Computed values

InGaAs2(100) [zincblende (110)] grown on MoSe2(0001), lattice match 2 | r2SCAN+rVV10 | ideal work of separation 0.285 J/m² | shortest interfacial contact distance 3.46 Å | interface dipole potential 0.00452 eV
Sr2TiO4(110) grown on rhombohedral Al2O3(01-12) | r2SCAN+rVV10 | ideal work of separation 1.74 J/m² | shortest interfacial contact distance 1.81 Å | interface dipole potential -1.06 eV
CoAl2O4(111) covered by Rb2S(111) | r2SCAN+rVV10 with HSE06 band edges | valence band offset E_v(Rb2S) − E_v(CoAl2O4) 0.270 eV | conduction band offset E_c(Rb2S) − E_c(CoAl2O4) -1.86 eV
LaInO3(110) covered by BaMg2As2(0001) | r2SCAN+rVV10 with HSE06 band edges | valence band offset E_v(BaMg2As2) − E_v(LaInO3) 2.27 eV | conduction band offset E_c(BaMg2As2) − E_c(LaInO3) -0.508 eV
Mo2GaC(0001) grown on CaZn2As2(0001) | r2SCAN+rVV10 | shortest interfacial contact distance 2.56 Å | interface dipole potential 0.855 eV
Fm-3m PbSe(110) on Fd-3m Lu2Sn2O7(110) | r2SCAN+rVV10 | ideal work of separation 0.581 J/m² | shortest interfacial contact distance 2.35 Å | interface dipole potential -0.0357 eV
Nb12Sn3Sb (space group Pmmm), partner: MgO(001), face: (1 1 0) | r²SCAN | work of adhesion to the (001) face of MgO calculated with the r²SCAN meta-GGA 1.21 J/m² | r2SCAN wetting ratio W_a/W_c on MgO(001) substrates 0.29
Ag(100) grown on Hf2Si(001) | r2SCAN+rVV10 | ideal work of separation 3.27 J/m² | shortest interfacial contact distance 2.87 Å | Φ(Ag) − Φ(Hf2Si) -0.0386 eV
GaAs(110) covered by CaHCl(001) | r2SCAN+rVV10 with HSE06 band edges | valence band offset E_v(CaHCl) − E_v(GaAs) -2.19 eV | conduction band offset E_c(CaHCl) − E_c(GaAs) 1.42 eV
Na(111) grown on Rh2P(111) | r2SCAN+rVV10 | ideal work of separation 1.42 J/m² | shortest interfacial contact distance 2.85 Å | Φ(Na) − Φ(Rh2P) -2.03 eV
amorphous Si0.7Ca0.3O1.7 on GaN | r²SCAN (remark: a learned potential made the glass) | insulator density 2.40 g cm⁻³ | insulator's high-frequency relative permittivity ε_∞ 2.33
CuCrO2(1-102) grown on TiO2(100) [P4_2/mnm] | r2SCAN+rVV10 | ideal work of separation 1.06 J/m² | shortest interfacial contact distance 1.92 Å | interface dipole potential -1.07 eV
I41/a SrZnF4(001) on I4/mmm Ca2ZnN2(001) | r2SCAN+rVV10 with HSE06 band edges | valence band offset E_v(SrZnF4) − E_v(Ca2ZnN2) -6.42 eV | conduction band offset E_c(SrZnF4) − E_c(Ca2ZnN2) -0.366 eV
HfO2 with a MgNi metal gate | r²SCAN (remark: a learned potential made the glass) | Φ_m of the separated electrode 3.43 eV | unrelaxed W_ad 2.01 J/m²
cubic CdSe(110) grown on CaO(100) | r2SCAN+rVV10 | ideal work of separation 0.418 J/m² | shortest interfacial contact distance 2.28 Å | interface dipole potential 1.57 eV
Fm-3m BaF2(111) on P4/nmm BiOF(001) | r2SCAN+rVV10 with HSE06 band edges | valence band offset E_v(BaF2) − E_v(BiOF) -1.71 eV | conduction band offset E_c(BaF2) − E_c(BiOF) 2.92 eV
RuTe2(100) grown on HgCdTe2(001) [zincblende (100)] | r2SCAN+rVV10 | ideal work of separation 0.662 J/m² | shortest interfacial contact distance 2.76 Å | interface dipole potential 0.150 eV
Ag(111) grown on Zn2V2O7(110) | r2SCAN+rVV10 (remark: this method failed a lab check: work of separation) | ideal work of separation 0.669 J/m²
P63/mmc V2AlC(0001) on P63mc PbI2(0001) [4H polytype] | r2SCAN+rVV10 with HSE06 band edges (remark: this method failed a lab check: a barrier's change between two metals on one substrate) | Schottky barrier to the conduction band 0.495 eV | Schottky barrier to the valence band 1.70 eV
Ge/In0.0625Al0.8125Ga0.125As heterojunction on GaAs(110) | HSE06 + SOC (remark: this method failed a lab check: barrier for electrons) | conduction band offset E_c(In0.0625Al0.8125Ga0.125As) − E_c(Ge) 0.120 eV
Fd-3m NdPt2(111) on Fm-3m Au(111) | r2SCAN+rVV10 | ideal work of separation 2.90 J/m² | shortest interfacial contact distance 2.70 Å | Φ(NdPt2) − Φ(Au) -1.07 eV
GeSe(001) grown on HfGeTe4(010) | r2SCAN+rVV10 | ideal work of separation 0.209 J/m² | shortest interfacial contact distance 2.96 Å | interface dipole potential 0.0437 eV
Fm-3m Au(111) on P4/mmm TlAlF4(001) | r2SCAN+rVV10 with HSE06 band edges (remark: this method failed a lab check: a barrier's change between two metals on one substrate) | Schottky barrier to the conduction band 2.79 eV | Schottky barrier to the valence band 2.47 eV
ZrYN2 (space group #166) | r²SCAN | work of adhesion W_ad on Cu(111) (r2SCAN) 1.54 J/m² | specific interfacial energy in contact with copper (111) using the r2SCAN functional 1.42 J/m² | wetting ratio with the copper (111) surface calculated using the r²SCAN meta-GGA 0.49